Computed values

HSE06-D3(BJ)//r²SCAN+rVV10 run on amorphous Si3N4 with surface densities of 4.3 NH2 and 4.3 NH per nm², reaction C3H7Cl2Si* + H* → C3H8 + Cl2Si* at a full inhibitor layer of trichloro(propyl)silane (bound by Si(nPr)Cl3 + H* → SiC3H7Cl2* + HCl; 2.6 per nm²), 1.16 nm² cell (remark: r2SCAN+rVV10 missed its lab check on layers' densities and losses; its edge-sharing tetrahedra may be unusually reactive; one patch of a glass that a learned potential made; the slab has a lower form) finished: activation energy barrier = 3.32 eV, reaction energy before product desorption = 0.53 eV, energy change of reaction, with the gaseous product released from the surface = 0.64 eV, reaction energy for desorption of the gaseous product = 0.11 eV
r²SCAN+rVV10 run on H-terminated Si0.5Ge0.5(100)-(2×1) with one H per dimer atom, etch step (*Ge)2(*GeH)SiF + HF(g) → (*Ge)(*GeH)SiF2 + *GeH (HF breaking the Si-Ge back bond), at the Si that starts bonded to F at 1.61, Ge at 2.38, Ge at 2.39 and Ge at 2.45 Å, whose 2.39 Å bond breaks, 1.22 nm² cell (remark: this method missed its lab check on barriers; one random arrangement of the alloy) finished: energy barrier from the adsorbed reactants to the transition state = 1.47 eV, saddle-point energy relative to the separated-reactant asymptote = 1.09 eV, E_a (reverse) = 1.92 eV
RPBE//r²SCAN+rVV10 run on hydroxyl-covered α-Al2O3(0001) surface bearing 15.3 bridging OH groups nm⁻², reaction O-H* + O-WF5* → (O)2WF4* + HF (later ligand exchange; following O-H* + WF6 → O-WF5* + HF; the grafted W is bonded to one O of the surface), 1.37 nm² cell (remark: r2SCAN+rVV10 missed its lab check on barriers) finished: reaction barrier = 1.82 eV, reverse activation energy from the adsorbed products = 1.80 eV
r²SCAN+rVV10 run on α-cristobalite SiO2(101) slab terminated by 4.9 single Si–OH groups per nm² of surface, etch step (*O)2SiCl2 + HF(g) → (*O)SiCl2F + *OH (HF breaking the Si-O back bond; once the site has reacted with 1 HCl), 1.63 nm² cell (remark: this method missed its lab check on barriers) finished: energy barrier from the adsorbed reactants to the transition state = 1.64 eV, saddle-point energy relative to the separated-reactant asymptote = 1.00 eV, E_a (reverse) = 1.05 eV
rev-vdW-DF2//r²SCAN+rVV10 run on native cobalt oxide, modelled as wurtzite CoO(0001) with 5.7 bridging OH/nm², reaction HfCl4 → HfCl3* + Cl*, 1.40 nm² cell (remark: r2SCAN+rVV10 missed its lab check on barriers; includes a rearrangement of the surface; this method nearly closes the oxide's gap) finished: E_a from the adsorbed state = 0.34 eV
RPBE//r²SCAN+rVV10 run on Si(111) with every top Si atom bearing a single F, etch step (*Si)3SiF + H2O(g) + H2O(g) → (*Si)3Si(OH) + HF(g) + H2O(g) (H2O replacing F, with a second H2O as the proton's relay), 1.15 nm² cell (remark: r2SCAN+rVV10 missed its lab check on barriers) finished: intrinsic activation energy (relative to the adsorbed reactant) = 0.36 eV, saddle-point energy relative to the separated reactants = 0.54 eV, reverse activation energy from the adsorbed products = 0.23 eV, maximum energy climb along the path through desorption, from any state to a later one = 0.54 eV
ωB97M-V//r²SCAN+rVV10 run on H-passivated Ge(100)-2×1 with each dimer atom bonded to one H, reaction Ge-H* + SiH3Cl → Ge-Cl* + SiH4, 1.28 nm² cell (remark: r2SCAN+rVV10 missed its lab check on barriers; a lower path may exist) finished: E_a from the adsorbed state = 1.70 eV, ΔE‡ relative to the separated reactants = 1.35 eV
rev-vdW-DF2 on r²SCAN+rVV10 geometries run on OSG (SiCOH) with one methyl group per three Si atoms (modeled as Si30C10O55H30), reaction Si-O + HCl → Si-Cl + H-O of one molecule with one Si-O bond, at the bond with the lowest transition state found (remark: barely checked against measurements; the glass is a bond-switching model; probably about 0.2 eV too low, to judge by coupled cluster on molecules) finished: activation energy E_a from the lowest-energy pre-reaction state at the bond = 1.20 eV
rev-vdW-DF2//r²SCAN+rVV10 run on bare Cu(111), reaction Si(nBu)(OH)3 → C4H11O3Si* + H* (by C-H scission; Si(nBu)(OH)3 = butyltrihydroxysilane), 0.88 nm² cell (remark: r2SCAN+rVV10 missed its lab check on barriers; crowded by its periodic images) finished: E_a from the adsorbed state = 1.52 eV, ΔE‡ relative to the separated reactants = 0.70 eV
RPBE//r²SCAN+rVV10 run on chlorinated monoclinic HfO2(-111), with 9.2 Cl per nm², ligand transfer Cl* + CH3COOH → CH3COO* + HCl, which hands CH3COO to a top Hf atom (originally bonded to 4 O and 3 Cl), 1.31 nm² cell (remark: r2SCAN+rVV10 missed its lab check on barriers; includes the strain of a crowded layer) finished: intrinsic activation energy (relative to the adsorbed reactant) = 0.83 eV, saddle-point energy relative to the separated reactants = 1.17 eV, maximum energy climb along the path through desorption, from any state to a later one = 1.17 eV
optB88-vdW//r²SCAN+rVV10 run on bare ruthenium(0001), reaction CoCp2 → Co(C5H5)* + C5H5* (CoCp2 = bis(cyclopentadienyl)cobalt), 1.01 nm² cell (remark: r2SCAN+rVV10 missed its lab check on barriers; a higher saddle may lie on the way; an unconfirmed saddle) finished: E_a from the adsorbed state = 0.57 eV, ΔE‡ relative to the separated reactants = -0.99 eV
ωB97M-V//r²SCAN+rVV10 run on GaN(10-10), with one NH2 on each top Ga and one H on each top N, reaction N-H* + SiMe3(NMe2) → N-SiMe3* + HNMe2 (first ligand exchange), 0.99 nm² cell (remark: r2SCAN+rVV10 missed its lab check on barriers) finished: activation barrier from the adsorbed state = 1.92 eV, ΔE_TS with reactants at infinite separation as reference = 1.27 eV, reverse activation energy from the adsorbed products = 2.02 eV, overall barrier height, largest energy difference between any state and a later, higher one, counting desorption = 1.92 eV